Compound; Case; Theory; Remark; Energy change per molecule on reaction of the gas with the uncoated surface (negative if energy is released) [eV]
bare (111)-oriented Cu₂O surface; ordered monolayer of the sulfonic acid C12H26O3S (R-SO3H → RSO3* + H*, R = dodecyl, H* on a surface anion), coverage 4.84 molecules nm⁻², 3 per surface cell; r2SCAN+rVV10 on rev-vdW-DF2 geometries; "not checked against measurements; a non-stoichiometric surface may be more stable; not every molecule is bonded to the surface; protons moved, so the layer isn't quite the equation's product; includes a rearrangement of the surface"; -2.68